According to HSE06, LaNd₃Ga₄O₁₂ (lanthanum neodymium gallium oxide) (Pm) (remark: 4f levels left out) has a calculated fundamental gap including spin–orbit effects of 5.54 eV.

According to r2SCANh, Zn16ReP7N24 (P1) has a calculated fundamental gap including spin–orbit effects of 1.67 eV, a D_calc of 5.82 g/cc and an E_compound − E_competing phases of 88 meV atom⁻¹.

At the HSE06 level, Bi8Ti16O43 (P1) shows a calculated fundamental gap including spin–orbit effects of 2.19 eV.

At the HSEsol level, Ba16CuAl6TaSb8S40 (Cm) shows a calculated fundamental gap including spin–orbit effects of 1.62 eV and an E_compound − E_competing phases of 19 meV atom⁻¹.

According to r2SCANh, Zn₁₆TiGe₇Si₈As₃₂ (P-4) has a calculated fundamental gap including spin–orbit effects of 1.42 eV, a D_calc of 4.99 g/cc and an E_compound − E_competing phases of 14 meV atom⁻¹.

According to HSE06, NiNb3F18 (P-3c1) has a calculated fundamental gap including spin–orbit effects of 3.36 eV.

At the HSE06 level, NaBiCd₄O₁₀B₂ (Pnma) shows a calculated fundamental gap including spin–orbit effects of 2.14 eV.

At the HSE06 level, Mo₇MnCa₂Sr₅NaO₃₂ (P-4) shows a calculated fundamental gap including spin–orbit effects of 2.35 eV.

At the HSEsol level, Bi₂Al₃₁Sb₁₅As₁₆ (P1) shows a calculated fundamental gap including spin–orbit effects of 0.75 eV, a D_calc of 4.30 g/cc and an E_compound − E_competing phases of 51 meV atom⁻¹.

At the r2SCAN+U level, Ba₄Mn₃TiP₈O₂₈ (P1) shows a calculated fundamental gap including spin–orbit effects of 2.21 eV.

At the HSE06 level, AlGa₈Be₆Si₆B₃N₂₄ (P1) shows a calculated fundamental gap including spin–orbit effects of 5.81 eV, a D_calc of 4.55 g/cc and an E_compound − E_competing phases of 92 meV atom⁻¹.

According to HSE06+D3, N₈O₁₆P₈BrF₄₇ (Amm2) has a calculated fundamental gap including spin–orbit effects of 2.75 eV, a D_calc of 2.52 g/cc and an E_compound − E_competing phases of 28 meV atom⁻¹.